At the r²SCAN with independent particles and HSE06's gap level, Ag₃₁Cu(SO₄)₈Te₈ (R3, #146) (gap: HSE06, wavelength: 589, thickness: 500) shows a spread of the onset of absorption between polarisations of 0.12 eV, an absorption coefficient at 589 nm of 0.35 per μm, a limiting solar efficiency of a film 500 nm thick of 13.5 % and an electronic permittivity by independent particles of 5.77.
According to r²SCAN with independent particles and HSE06's gap, Na4Ga3Ge3O12(OH) (R3c) (gap: HSE06, wavelength: 589, thickness: 500) has a spread of the onset of absorption between polarisations of 0.63 eV, an absorption coefficient at 589 nm of 0.00 per μm, a limiting solar efficiency of a film 500 nm thick of 0.0 %, an electronic permittivity by independent particles of 2.45 and a Abbe number of 45.3.
According to r²SCAN+rVV10 with independent particles and HSE06's gap, LaDyO₂Cl₂ (P4/nmm, #129) (gap: HSE06, wavelength: 420, thickness: 500) has a spread of the onset of absorption between polarisations of 0.25 eV, an absorption coefficient at 420 nm of 0.00 per μm, a limiting solar efficiency of a film 500 nm thick of 0.0 %, an electronic permittivity by independent particles of 3.91 and a Abbe number of 46.4.
According to r²SCAN+rVV10 with independent particles and HSE06's gap, AuRhS2 (R-3m) (gap: HSE06, wavelength: 589, thickness: 500) has a spread of the onset of absorption between polarisations of 0.00 eV, an absorption coefficient at 589 nm of 0.00 per μm, a limiting solar efficiency of a film 500 nm thick of 10.0 % and an electronic permittivity by independent particles of 10.68.